Calculated properties

| Formula | Case | Theory | Remark | Magnitude of the difference between its faces' vacuum levels [eV] |
|---|---|---|---|---|
| freestanding Hf0.5Zr0.5O2 membrane with (210) faces and 8 cation layers, derived from the antipolar orthorhombic Pbca polymorph | cations ordered in alternating Hf and Zr planes, 3 H2O added to each face of the 73 Å² surface cell, Miller indices for a 10.0 × 5.2 × 5.1 Å cell | r2SCAN on r2SCAN+rVV10 geometries | not checked against measurements; sensitive to the arrangement of H | 0.08 |